Calculated properties

formula & case & theory & remark & result \\
\hline
free-standing (110)-oriented film of polar orthorhombic HfO2 (Pmn21, 5 cation layers thick) & indexed with a = 3.4 Å, b = 5.1 Å, c = 3.8 Å, coverage of 4 H2O per 47 Å² on each surface & LDA on r²SCAN+rVV10 geometries & not checked against measurements; sensitive to the arrangement of H & unsigned vacuum potential jump ΔV_vac between opposite faces 0.01 eV \\
bare C54-TiSi2(001) & surface Ti atom (bonded to 7 Si, and to N of the adsorbate; level with the adsorbate-free surface's top heavy atom) beside intact adsorbed N2O, coverage 0.64 per nm² & r²SCAN ΔSCF on r²SCAN+rVV10 geometries & its lab check passed, but had no case like this; the thin slab distorts; the surface is metastable, as it has a lower form; at best metastable, as a reacted form is lower & Ti 2p3/2 core-level shift with respect to the substrate line 0.54 eV; initial-state term of ΔEB(Ti 2p3/2) relative to the substrate line 0.79 eV; final-state contribution to the Ti 2p3/2 core-level shift relative to the substrate peak -0.25 eV \\
planar-constrained hexagonal h-AlN with 8.33% of the cations replaced by Mg and 8.33% by Si & σ = 0, single SQS configuration, Al40Mg4Si4N48 & r²SCAN+rVV10 & - & effective CN of Al 4.6; mean bond distance of Al to its bonded neighbours 1.944 angstrom; effective CN of Mg 4.8; mean bond distance of Mg to its bonded neighbours 2.052 angstrom; effective CN of Si 4.7; mean bond distance of Si to its bonded neighbours 1.847 angstrom \\
amorphous SiO2 with 4.1 OH per nm² & tetrakis(tert-butoxo)hafnium adsorbed on a full inhibitor layer of trimethoxy(propyl)silane (bound by Si(nPr)(OMe)3 + H* → SiC5H13O2* + CH4O; 2.8 per nm²), less one molecule per cell,, 1.45 nm² cell & transition-state theory on ωB97M-V//r²SCAN+rVV10 & not checked against measurements; crowded by its periodic images; one patch of a glass that a learned potential made; the slab has a lower form; with estimated vibrations & activation energy for molecular desorption from the Arrhenius equation at 250 °C 1.03 eV; log10 of the molecular desorption rate constant in s⁻¹ at 150 °C 8.5; log10 of the molecular desorption rate constant in s⁻¹ at 250 °C 10.9; log10 of the molecular desorption rate constant in s⁻¹ at 350 °C 12.5 \\
pristine NiAl(110) & Si atom (bonded to H and N, and to 2 Ni of the surface) of intact adsorbed SiH3(NEt2), adsorbed at a surface density of 1.08 × 10¹⁴ per cm² & RPBE ΔSCF on r²SCAN+rVV10 geometries & its lab check passed, but had no case like this & EB(Si 2p3/2) (EF = 0, calibrated to one experimental line) 100.67 eV \\
B3-type ZnO with Mg at 25% cation-site occupancy & σ = 0, single SQS configuration, Zn36Mg12O48 & DFT (PBEsol) & not checked against measurements & energy relative to the wurtzite-type (B4) structure 21.2 meV per formula unit \\
one CO molecule on free-standing graphene with a six-atom hole (one ring) whose 6 rim atoms are replaced by N & at the transition state for passing through & r²SCAN+rVV10 & within the noise & imaginary frequency νi of the reaction-coordinate mode (fixed membrane) 81 cm^-1 \\
amorphous In-Ga-Zn oxide (In:Ga:Zn = 3:1:1) & In atom (bonded to 6 O; 3.09 Å from the defect) at an O vacancy holding two H (charge +2; as one H on metal and a hydroxyl; the missing O was bonded to 3 In; nearest metals In at 1.8 Å, In at 2.5 Å, In at 2.7 Å, Zn at 3.3 Å and In at 3.5 Å) & LAK on r²SCAN geometries & such values missed their lab check, which had only other elements; a learned potential made the glass & QCC C_Q for In-115 262 MHz \\